Computed values

* isolated neutral Ti–Ni atom pair, lowest unrestricted SCF solution located: scalar-relativistic LDA (remark: unlike r2SCAN's) net unpaired electron count at an internuclear distance of 0.2 Å 2
* gas-phase insertion reaction of SiCl2 with SiHCl3 giving SiHCl2SiCl3: PBE0-D3(BJ)//ωB97X-D3(BJ) (remark: the same calculation in ωB97M-V missed its lab check on activation energies) enthalpic barrier at 298 K from infinitely separated reactants along the singlet reaction path 28.1 kJ/mol
* amorphous indium-gallium oxide (1:1 In:Ga), O atom (bonded to 1 In and 2 Ga; 3.39 Å from the defect) at an O vacancy holding one H (charge -1; as H on metal; the missing O was bonded to 3 In; nearest metals In at 1.7 Å, In at 1.9 Å, In at 2.4 Å, Ga at 3.4 Å and In at 3.4 Å): r2SCAN meta-GGA (remark: not checked against measurements; a learned potential made the glass; metals trap two of the electrons, and in HSE06 such forms are almost never as stable as charge +1; without the cell's charged background, about 0.2 eV higher per unit of positive charge; with the core hole its sign may differ) O 1s binding energy shift in the initial-state approximation, relative to the O mean in the pristine film 0.02 eV, initial-state O 1s core-level shift (CLS) from the same atom's binding energy in the pristine structure -0.06 eV
* wurtzite Al0.67Sc0.33N co-doped with Ti on 2.08% of cation sites and C on 2.08% of anion sites, σ = 0, Al31Sc16TiCN47 SQS (one configuration), homogeneous P reversal, wurtzite → h-BN-like → inverted wurtzite: DFT-LDA (remark: not checked against measurements) polarization reversal barrier 39.9 meV per formula unit, energy of the polarization-reversed state with respect to the starting state, for a fixed dopant arrangement 1.9 meV per formula unit, spontaneous polarization Ps (half the switched charge along c) 105.5 μC cm⁻²
* hydroxylated monoclinic ZrO2(-111) with 4.5×10¹⁴ cm⁻² bridging OH groups, reaction (O)2Zr(NEtMe)2* + H2O → (O)2Zr(NEtMe)(OH)* + HNEtMe (co-reactant's ligand exchange; following O-H* + Zr(NEtMe)4 → O-Zr(NEtMe)3* + HNEtMe and then O-H* + O-Zr(NEtMe)3* → (O)2Zr(NEtMe)2* + HNEtMe; the grafted Zr is bonded to four O of the surface), 1.33 nm² simulation cell: r²SCAN+rVV10 (remark: this method missed its lab check on barriers; the reference surface relaxed to a lower form) Ea from an intermediate 0.24 eV, transition state energy with respect to the isolated reactants -1.25 eV, reverse reaction barrier measured from an intermediate 0.28 eV, maximum uphill energy along the full pathway through desorption, from any state to any later one 2.19 eV
* amorphous Al2O3 with 7.2 OH per nm², reaction O-H* + MoCl5 → O-MoCl4* + HCl at a full inhibitor layer of CF3C2H4SH (bound by CF3C2H4SH + OH* → C3H4SF3* + H2O; 2.7 per nm²), 1.11 nm² cell: HSE06-D3(BJ)//r²SCAN+rVV10 (remark: not checked against measurements; one patch of a glass that a learned potential made; other bonds change too; the slab has a lower form) reaction energy from the separated reactants to the separated products -0.68 eV
* beta-Si3N4 (0001) with 6.0 OH and 6.0 NH groups per nm², reaction O-H* + Ru(EtCp)2 → O-Ru(EtCp)* + EtCpH (Ru(EtCp)2 = bis(ethylcyclopentadienyl)ruthenium) at a full inhibitor layer of (dimethylamino)trimethylsilane (bound by SiMe3(NMe2) + H* → SiC3H9* + C2H7N; 2.0 per nm²), 1.50 nm² periodic slab model: ωB97M-V//r²SCAN+rVV10 (remark: not checked against measurements; the slab has a lower form) E(adsorbed products) − E(separated reactants) 2.52 eV, reaction energy from the separated reactants to the separated products 2.66 eV
* TiO2 in the anatase structure, (001) epilayer at 50% of the pseudomorphic strain on SrRuO3, SG I41/amd: DFT (PBEsol) (remark: not checked against measurements) minimum Γ-point optical phonon wavenumber (24-atom cell, without LO/TO splitting) 50 cm^-1, highest Γ-point optical phonon frequency (24-atom cell, without LO-TO splitting) 774 cm^-1
* cubic Al3Sc (space group Pm-3m), antisite Sc on the Al sublattice: r²SCAN + dilute-defect thermodynamics (remark: not checked against measurements) E_f,eff (low T, stoichiometric composition) 1.80 eV
* hydroxylated α-cristobalite SiO2(101) with 4.9 single silanols per nm², reaction O-MoCl4* + BEt3 → O-MoEtCl3* + BEt2Cl (ligand swap with a co-reactant; following O-H* + MoCl5 → O-MoCl4* + HCl; the grafted Mo is bonded to one O of the surface), 1.63 nm² simulation cell: HSE06-D3(BJ)//r²SCAN+rVV10 with a ωB97M-V cluster correction (remark: not checked against measurements) energy barrier measured from the adsorbed state 0.80 eV, transition state energy with respect to the isolated reactants 0.36 eV, barrier for the back reaction of the adsorbed products 0.82 eV, maximum uphill energy along the full pathway through desorption, from any state to any later one 0.80 eV
* CoSi2, close-packed ledge of type A, with a fourfold microfacet, on (111)-oriented surfaces, CaF2-type, no reconstruction, vicinal (112) with 8.7 Å wide terraces ending in a complete Si-Co-Si trilayer, step one trilayer high, 2nd-lowest-energy edge (PBEsol, mid-range μ), stoichiometric, minimum edge CN = 5 on Si: DFT (PBEsol) decrease in step formation energy per step period upon structural relaxation 63 meV, broken-bond count per step-edge repeat length (terrace contribution subtracted, neighbour cut-off 2.76 Å) 2.67, unit cell length along the step edge 3.76 Å, ledge height 3.07 Å
* vapor-phase ligand exchange between WO2Cl2 and SiH3N(CH3)2 giving WO2(N(CH3)2)Cl and SiH3Cl: transition-state theory with Eckart tunneling on r²SCAN-D4//ωB97X-D3(BJ) (remark: not checked against measurements) decadic logarithm of the reaction rate constant in cm³ per molecule per second at 100 °C in the high-pressure limit -18.3, decadic logarithm of the reaction rate constant in cm³ per molecule per second at 200 °C in the high-pressure limit -17.8, decadic logarithm of the reaction rate constant in cm³ per molecule per second at 300 °C in the high-pressure limit -17.5, decadic logarithm of the reaction rate constant in cm³ per molecule per second at 400 °C in the high-pressure limit -17.2
* tetragonal HfO2, Hf-site Be: HSE06 hybrid DFT (remark: this charge state isn't settled) nearest-neighbour distance dNN of Be (neighbour: O), charge +2 1.70 Å, Be displacement from the ideal lattice site, charge state +2 0.90 Å, nearest-neighbour distance dNN of Be (neighbour: O), charge +1 1.67 Å, Be displacement from the ideal lattice site, charge state +1 0.67 Å, nearest-neighbour distance dNN of Be (neighbour: O), charge -2 1.63 Å, Be displacement from the ideal lattice site, charge state -2 0.97 Å
* CFCOH on Ru(0001): r²SCAN+rVV10//rev-vdW-DF2 (remark: the same calculation in rev-vdW-DF2 missed its lab check) adsorption energy ΔE_ads (exothermic negative) -4.80 eV, formation energy with H2O(g), CH4(g), HF(g) and H2(g) as reference species 2.96 eV
* low-density a-InGaZnO4 (ρ = 5.24 g/cm³), O atom (bonded to 2 In and 1 Ga; 2.88 Å from the defect) at interstitial H (charge -1; as a hydroxyl; nearest metals Ga at 2.5 Å, In at 2.8 Å, Zn at 3.1 Å, Ga at 3.2 Å and Zn at 5.4 Å): r2SCAN meta-GGA (remark: not checked against measurements; a learned potential made the glass; it may ionize in a larger cell; metals trap two of the electrons, and in HSE06 such forms are almost never as stable as charge +1; includes a lasting rearrangement of the glass; without the cell's charged background, about 0.2 eV higher per unit of positive charge; with the core hole its sign may differ) O 1s binding energy shift in the initial-state approximation, relative to the O mean in the pristine film -0.34 eV, initial-state O 1s core-level shift (CLS) from the same atom's binding energy in the pristine structure -0.75 eV
* hexagonal TaN (space group P-6m2), V_Ta–H complex, H coordinated by 2 Ta and 4 N: r2SCAN meta-GGA (remark: rough, from a coarse k-mesh) defect relaxation volume -2.7 Å3